Computed values

## OH-terminated amorphous HfO₂ (6.7 OH nm⁻²), reaction O-H* + SiH3(nBu) → O-SiH2(nBu)* + H2 (SiH3(nBu) = butylsilane), 1.19 nm² supercell, gas pressure 10 Pa
transition-state theory on HSE06-D3(BJ)//r²SCAN+rVV10 results
remark: r2SCAN+rVV10 missed its lab check on sticking probabilities; a lower path may exist; one patch of a glass that a learned potential made
Arrhenius activation energy referenced to the adsorbed state at 250 °C: 1.12 eV
decadic logarithm of the rate coefficient in s⁻¹ for reaction out of the adsorbed state at 250 °C: 0.1
log10 of the rate constant of the reverse reaction in s⁻¹ at 250 °C: -6.0
log10 of the reaction probability at 250 °C: -8.0

## clean TiN(100), reaction Ru(EtCp)(NC4H4) → C11H12NRu* + H* (by C-H scission, on the surface's metal atoms; Ru(EtCp)(NC4H4) = (ethylcyclopentadienyl)(pyrrolyl)ruthenium) at a full inhibitor layer of aniline (bound by aniline → C6H6N* + ½ H2; 4.5 per nm²), less one molecule per cell,, 1.78 nm² supercell, gas pressure 10 Pa
transition-state theory on r²SCAN+rVV10 results
remark: not checked against measurements; with estimated vibrations
Arrhenius activation energy referenced to the adsorbed state at 250 °C: 0.94 eV
log10 of the prefactor of the reaction from the adsorbed state in s⁻¹ at 250 °C: 13.1
decadic logarithm of the rate coefficient in s⁻¹ for reaction out of the adsorbed state at 250 °C: 4.1
log10 of the reaction probability at 250 °C: -9.0

## OH-terminated amorphous SiO₂ (4.1 OH nm⁻²), reaction O-H* + TiI4 → O-TiI3* + HI at a full inhibitor layer of (dimethylamino)trimethylsilane (bound by SiMe3(NMe2) + H* → SiC3H9* + C2H7N; 2.8 per nm²), 1.45 nm² supercell, gas pressure 10 Pa
transition-state theory on optB88-vdW//r²SCAN+rVV10 results
remark: not checked against measurements; one patch of a glass that a learned potential made; the slab has a lower form; with estimated vibrations
Arrhenius activation energy referenced to the adsorbed state at 400 °C: 2.35 eV
decadic logarithm of the rate coefficient in s⁻¹ for reaction out of the adsorbed state at 400 °C: -6.0
log10 of the rate constant of the reverse reaction in s⁻¹ at 400 °C: 6.8
log10 of the reaction probability at 400 °C: -19.6